{"compound": "monoclinic HfO2", "system": "C-Zr pair (C_O–Zr_Hf)", "method": "HSE06", "remark": "C_O–Zr_Hf(+6) has rearranged away from the named sites; C_O–Zr_Hf(+6) may not be converged", "net spin moment (charge +6) [μB]": 0}